When diffusion of the pair of substitutional Mo and a vacancy on Al sites along the Σ5 (310)[001] symmetric tilt grain boundary in CsCl-type IrAl is calculated with DFT-PBEsol (remark: not checked against measurements), the migration barrier (along [1-30]) is 5.12 eV.